We ran DFT (PBEsol) on Hg₃PbS₂Te₂ [Amm2, #38] and found that its bulk modulus is 43 GPa. When Al₂AuAgSe₄ [I-4, #82] is calculated with r²SCAN+D3(BJ), the volume per atom is 24.0 Å3/atom. We ran PET-MAD-S 1.6 (machine-learned potential) on Sn₂Zr [I4/mcm, #140] (remark: doubtful) and found that its bulk modulus is 82 GPa. When Hf3Co4Zn [R-3m] is calculated with DFT (PBEsol), the heat of formation is -0.36 eV per atom.